Simulation summary

G0W0@r2SCAN + r2SCAN relaxation energies run on m-HfO₂, interstitial W (remark: a lower state may be missing; spin-orbit coupling matters here, and is left out; less sure for a partly filled d or f shell; an unsure finite-size correction; a charge may not be stable; the host's gap may be too narrow; not converged with the cell's size; not checked against measurements) finished: trap level E_t − E_v (5+/4+) = 2.06 eV, trap level E_t − E_v (4+/3+) = 2.24 eV
r2SCAN run on beta-Si3N4 in P63/m, As on Si's site, net spin 0 μB at charge +1 and 1 μB at charge 0 (remark: one charge is never the lowest (negative U); this method missed its lab check) finished: trap level E_t − E_v (+/0) = 2.90 eV, trap depth E_c − E_t (+/0) = 2.09 eV
r2SCAN with HSE06 band edges + a polaron self-interaction correction run on Si₂CN₄ in Aea2, orthorhombic, substitutional Sb impurity at the Si site (remark: may be too deep; the host's gap may be too narrow; this method missed its lab check) finished: trap level E_t − E_v (0/-) = 2.39 eV, trap depth E_c − E_t (0/-) = 3.38 eV
r2SCAN+rVV10 + spin-orbit coupling run on H_ad–Zr_Mo complex, free-standing 2H-phase MoS₂ single layer (remark: the same atoms are lower as another defect; such values missed their lab check) finished: trap level E_t − E_v (+/0) = -0.23 eV, trap depth E_c − E_t (+/0) = 1.96 eV, position of the +1/0 defect transition level relative to E_vac = -6.35 eV, trap level E_t − E_v (0/-) = 0.67 eV, trap depth E_c − E_t (0/-) = 1.06 eV, position of the 0/-1 defect transition level relative to E_vac = -5.45 eV
r2SCAN+rVV10 run on Cl atom adsorbed on the surface of a freestanding 1T-HfS₂ monolayer (remark: such values missed their lab check) finished: trap level E_t − E_v (+/-) = 0.59 eV, trap depth E_c − E_t (+/-) = 1.04 eV, position of the +1/-1 defect transition level relative to E_vac = -6.12 eV
r2SCAN run on cubic Y₂O₃, interstitial H, in its lowest form at each charge (remark: not checked against measurements) finished: trap level E_t − E_v (+/-) = 2.66 eV, dε(+1/-1)/dP, referenced to the VBM = 3 meV/GPa, pressure coefficient of E_C − ε(+1/-1) = 24 meV/GPa
r2SCAN+rVV10 on r2SCAN geometries run on an extra Zn atom in hydrogenated amorphous silicon carbonitride (SiCN:H) with 39% H, mean over cells' lowest sites (remark: not checked against measurements; the glass is a bond-switching model) finished: trap level E_t − E_v (2+/0) = 0.76 eV
HSE06 run on ZrHfO₄ in Cmmm, orthorhombic, substitutional La impurity at the Hf site (remark: less sure for a partly filled d or f shell; a lower state may be missing; a charge may not be stable; the host's gap may be too narrow; not checked against measurements) finished: trap level E_t − E_v (0/-) = 0.40 eV, trap depth E_c − E_t (0/-) = 4.92 eV